DFT results

Zn₂HfO₄ in Pbam, (010) face, 9.6 Å thin film
functional: SevenNet-0 (machine-learned potential)
surface energy γ: 0.39 J m⁻²

SrLa2Sn2 in P4/mbm, (100) surface, 9.0 Å film
functional: r2SCAN+SOC
surface energy γ: 0.93 J m⁻²

CaTa₂O₆ (calcium metatantalate) in C2/m, (010) face, 5.7 Å thin film
functional: GGA-PBEsol
surface energy γ: 1.05 J m⁻²

CaYSeS in R3m, (11-20) face, 5.9 Å thin film
functional: HISS
remark: doubtful: it includes the strain energy of another functional's geometry
surface energy γ: 1.00 J m⁻²

HfNbCoSi₂ in C2/m, (010) face, 7.6 Å thin film
functional: SG4
remark: doubtful: it includes the strain energy of another functional's geometry
surface energy γ: 2.82 J m⁻²

NiAu₂Sb₆ in P-31m, (11-20) face, 10.2 Å thin film
functional: optB88-vdW
remark: doubtful: it includes the strain energy of another functional's geometry
surface energy γ: 0.69 J m⁻²

CoCrAs₂ in Pmn2₁, (100) face, 3.5 Å thin film
functional: HSEsol
remark: doubtful: it includes the strain energy of another functional's geometry
surface energy γ: 1.03 J m⁻²

Ti₃CrN₄ in R-3m, (11-20) face, 7.4 Å thin film
functional: r²SCAN
remark: doubtful
surface energy γ: 2.77 J m⁻²

PdNiSb in F-43m, (110) face, 10.4 Å thin film
functional: WC
remark: doubtful: it includes the strain energy of another functional's geometry
surface energy γ: 1.34 J m⁻²

Pd₃Se₄ in C2/m, (110) face, 10.9 Å thin film
functional: PET-OMAD-S (machine-learned potential)
surface energy γ: 0.57 J m⁻²

Y₂Al₃Si₂ in C2/m, (100) face, 9.9 Å thin film
functional: HISS
remark: doubtful: it includes the strain energy of another functional's geometry
surface energy γ: 1.37 J m⁻²

CoAuIn₃ in P3m1, (11-20) face, 4.5 Å thin film
functional: BEEF-vdW
remark: doubtful: it includes the strain energy of another functional's geometry
surface energy γ: 0.65 J m⁻²

InAuCuBi in P3m1, (11-20) surface, 6.5 Å film
functional: MS-PBEl
remark: doubtful: it includes the strain energy of another functional's geometry
surface energy γ: 0.67 J m⁻²

Sc₃PtGa₅ in P-62m, (10-10) face, 22.9 Å thin film
functional: HSE06
remark: doubtful: it includes the strain energy of another functional's geometry
surface energy γ: 1.62 J m⁻²

Sc₂Au₄ZnGa in R-3m, (10-10) face, 6.6 Å thin film
functional: BEEF-vdW
remark: doubtful: it includes the strain energy of another functional's geometry
surface energy γ: 1.05 J m⁻²

Hf₆Zn₇ in R-3m, (10-11) face, 8.8 Å thin film
functional: vdW-DF3-opt2
remark: doubtful: it includes the strain energy of another functional's geometry
surface energy γ: 2.00 J m⁻²

ScZrNi₂ in Fm-3m, (110) face, 11.1 Å thin film
functional: r²SCAN
surface energy γ: 1.46 J m⁻²

Cd2Zn3S4Se in Imm2, (010) surface, 7.9 Å film
functional: r2SCAN+SOC
remark: doubtful: it includes the strain energy of another functional's geometry
surface energy γ: 0.46 J m⁻²

HfTe4 in P4/mcc, (110) surface, 13.8 Å film
functional: WC
remark: doubtful: it includes the strain energy of another functional's geometry
surface energy γ: 0.27 J m⁻²

La₂RhAs₂ in P6₃/mmc, (11-20) face, 4.2 Å thin film
functional: HSE06
remark: doubtful: it includes the strain energy of another functional's geometry
surface energy γ: 1.03 J m⁻²

CsNaPo in P4/nmm, (100) surface, 8.0 Å film
functional: PET-MAD-S 1.6 (machine-learned potential)
surface energy γ: 0.33 J m⁻²

Ti₄Ni₂P₃ in Amm2, (010) face, 21.4 Å thin film
functional: HSE06
remark: doubtful: it includes the strain energy of another functional's geometry
surface energy γ: 2.30 J m⁻²

MgZn₂Al₂ in I4/mmm, (100) face, 5.8 Å thin film
functional: HSE06
remark: doubtful: it includes the strain energy of another functional's geometry
surface energy γ: 1.06 J m⁻²

Sc₅NO₅ in C2/m, (100) face, 9.4 Å thin film
functional: HISS
remark: doubtful: it includes the strain energy of another functional's geometry
surface energy γ: 2.51 J m⁻²